DFT results

Q: What does HISS give for trigonal PtSn2S6 in P-3m1?
A: The calculated bandgap is 1.93 eV.

Q: What does LDA give for monoclinic TiZrTe4 in P2/m (under uniaxial strain of -3% in the [001] direction)?
A: The min. optical phonon freq. at Γ (imag. as negative) is 86.19 1/cm.